First-principles data

Task: estimate the r2SCAN+rVV10 result for zinc-blende HgSe in F-43m.
Answer: calculated energy gap between occupied and unoccupied states 0.000 eV

Q: What does hybrid DFT (HSE06) give for a substitutional N impurity at the O site (next to 3 Cd and 3 Mg) in Mg2CdO3 in P-3m1 (1 in every 12 substituted)?
A: The calculated energy gap between occupied and unoccupied states is 0.000 eV.

Task: estimate the PBE+D3 result for BiSbSeTe2 in P1.
Answer: calculated energy gap between occupied and unoccupied states 0.144 eV

Q: What does DFT (LDA) give for a substitutional Se impurity at the N site in aluminium nitride in F-43m (1 in every 16 substituted)?
A: The calculated energy gap between occupied and unoccupied states is 0.000 eV.

Task: estimate the PBE0 result for a substitutional Si impurity at the Bi site in bismuth tetratitanate in C2/m (1 in every 4 substituted).
Answer: calculated energy gap between occupied and unoccupied states 2.793 eV, net spin magnetic moment per cell 1 μB and largest local spin magnetic moment μ_spin 0.111 μB

Task: estimate the DFT (PBEsol) result for a neutral vacancy on the Rh sublattice in CsCl-type ScRh (32-atom supercell).
Answer: calculated energy gap between occupied and unoccupied states 0.000 eV

Task: estimate the DFT (r2SCAN) result for a neutral single vacancy (site 1 of 2) in elemental silicon-XII (32-atom supercell).
Answer: calculated energy gap between occupied and unoccupied states 0.000 eV

Task: estimate the hybrid DFT (HSE06) result for neutral In on the Al site in InGaAl2N4 in P-42m (32-atom supercell) (remark: doubtful).
Answer: calculated energy gap between occupied and unoccupied states 2.896 eV

Q: What does DFT (PBE) give for Ge3Si in Pmn2_1?
A: The calculated energy gap between occupied and unoccupied states is 0.150 eV.

Q: What does DFT (LDA) give for a neutral vacancy on the Si sublattice (site 8 of 9) in Ge2Si9C in P3m1 (48-atom supercell)?
A: The calculated energy gap between occupied and unoccupied states is 0.000 eV.

Q: What does DFT (LDA) give for a neutral vacancy on the Te sublattice (site 3 of 4) in WMo3Te8 in Pmm2 (24-atom supercell)?
A: The calculated energy gap between occupied and unoccupied states is 0.096 eV.

Task: estimate the DFT (PBEsol) result for a substitutional Se impurity at the P site in Ga4PAs2Sb in P3m1 (1 in every 4 substituted).
Answer: calculated energy gap between occupied and unoccupied states 0.000 eV

Q: What does PBE0 give for O substituting for F in Cs4HFI2 in Cmmm (1 in 4)?
A: The calculated energy gap between occupied and unoccupied states is 3.190 eV, the net spin magnetic moment per cell is 1 μB and the largest local spin magnetic moment μ_spin is 0.740 μB.

Q: What does DFT (PBEsol) give for InGa3B2P6 in P3m1?
A: The calculated energy gap between occupied and unoccupied states is 0.155 eV.

Q: What does DFT (PBE) give for neutral H in an interstitial position in hexagonal-diamond germanium in P6_3/mmc (36-atom supercell)?
A: The calculated energy gap between occupied and unoccupied states is 0.000 eV.

Q: What does hybrid DFT (HSE06) give for a substitutional Pb impurity at the Na site (7-fold site) in Na4MnFeCl8 in P2/m (dopant: Pb, 12.5%)?
A: The calculated energy gap between occupied and unoccupied states is 0.925 eV, the net spin magnetic moment per cell is 17 μB and the largest local spin magnetic moment μ_spin is 4.571 μB.

Q: What does DFT (LDA) give for GeSb2Se2Te2 in R3m?
A: The calculated energy gap between occupied and unoccupied states is 0.038 eV.

Q: What does DFT (LDA) give for a neutral Te vacancy (site 1 of 3) in Mo4S5Te3 in P3m1 (36-atom cell)?
A: The calculated energy gap between occupied and unoccupied states is 0.000 eV.

Q: What does WC give for a neutral vacancy on the As sublattice (site 1 of 2) in Ga3PAs2 in P3m1 (24-atom supercell)?
A: The calculated energy gap between occupied and unoccupied states is 0.000 eV.

Task: estimate the r2SCAN+rVV10 result for WMoSTe3 in P-3m1.
Answer: calculated energy gap between occupied and unoccupied states 0.000 eV

Q: What does DFT (PBE) give for a substitutional P impurity at the Si site (next to 4 Mo, 5 Si and 1 W) in WMo2Si6 in C222 (1 in every 24 substituted)?
A: The calculated energy gap between occupied and unoccupied states is 0.000 eV.

Q: What does DFT (PBEsol) give for S substituting for P (site 3 of 3) in In8N5P3 in P3m1 (11.1% S)?
A: The calculated energy gap between occupied and unoccupied states is 0.000 eV.

Task: estimate the PW91 result for a neutral vacancy on the O sublattice (site 1 of 2) in niobium(IV) oxide in I4_1/a (24-atom supercell).
Answer: calculated energy gap between occupied and unoccupied states 0.000 eV

Q: What does PBE0 give for Si substituting for Sb (site 3 of 3) in BiSb3Te6 in Cm (1 in 9)?
A: The calculated energy gap between occupied and unoccupied states is 0.000 eV.

Q: What does PBEsol+D3(BJ) give for a substitutional As impurity at the S site (site 2 of 2) in Hg5S4Te in I-4m2 (dopant: As, 12.5%)?
A: The calculated energy gap between occupied and unoccupied states is 0.000 eV.

Q: What does DFT (PBEsol) give for neutral Bi on the Sb site in La4BiSb3 in Pm-3m (32-atom supercell)?
A: The calculated energy gap between occupied and unoccupied states is 0.000 eV.

Q: What does PBE0 give for a substitutional S impurity at the I site (next to 2 Cd) in CdHgI4 in P-4m2 (1 in every 16 substituted)?
A: The calculated energy gap between occupied and unoccupied states is 1.491 eV, the net spin magnetic moment per cell is 1 μB and the largest local spin magnetic moment μ_spin is 0.496 μB.

Q: What does HSE03 give for N substituting for O (site 1 of 2) in TiO2 in Imma (under +3% of biaxial strain in the (100) plane, 5% N)?
A: The calculated energy gap between occupied and unoccupied states is 1.994 eV, the net spin magnetic moment per cell is 1 μB and the largest local spin magnetic moment μ_spin is 0.599 μB.

Task: estimate the vdW-DF-C09 result for a neutral vacancy on the Ca sublattice (4-fold site) in Ca2AuN in P2_1/m (32-atom supercell).
Answer: calculated energy gap between occupied and unoccupied states 0.000 eV

Task: estimate the DFT (LDA) result for neutral S on the Mo site (site 4 of 4) in Mo4S6TeSe in Cm (24-atom supercell).
Answer: calculated energy gap between occupied and unoccupied states 0.114 eV

Task: estimate the DFT (LDA) result for a neutral vacancy on the As sublattice (site 3 of 5) in Al6PAs5 in Cm (24-atom supercell).
Answer: calculated energy gap between occupied and unoccupied states 0.000 eV

Task: estimate the PBE+D3(BJ) result for SiSn in Imm2.
Answer: calculated energy gap between occupied and unoccupied states 0.035 eV